Compound & Symmetry & Method & Result & experiment \\
\hline
zinc-blende CdS & F-43m & r²SCANh & theoretical direct band gap 2.13 eV; ρ 4.74 g/cm^3; energy relative to the most stable decomposition products -431 meV per atom & band gap = 2.42 eV (sphalerite, 298 K), density = 4.82 g/cm³ (cubic) \\
ZnBe2CrN4 & Pmn2_1 & r²SCAN+rVV10 & formation energy per atom -0.69 eV/atom & - \\
InVI3 & R3c & r²SCAN+U+rVV10 & average volume per atom 35.1 Å^3/atom & - \\
SrCoF4 & I41/a & r²SCAN+U & max. atomic moment 2.58 Bohr magnetons; spontaneous magnetization 0.00 T; energy change from FM to the most stable non-FM ordering -1 meV per magnetic atom & - \\
GaRuO4 & P2_1/c & r²SCAN & ρ 6.29 g/cm^3; energy relative to the most stable decomposition products 5 meV per atom; cohesive energy E_c 4.88 eV/atom & - \\
HgMnCrF6 & P4_2/mmc & GGA-PBE & ρ 5.21 g/cm^3; energy relative to the most stable decomposition products 149 meV per atom; cohesive energy E_c 3.80 eV/atom; density of states at the Fermi energy 0.32 per eV per atom & - \\
CrS & R-3 & r²SCAN+rVV10 & theoretical band gap 0.12 eV & - \\
CaNi2Ga3 & Cmcm & r²SCAN & net magnetization 0.00 Bohr magnetons per atom & - \\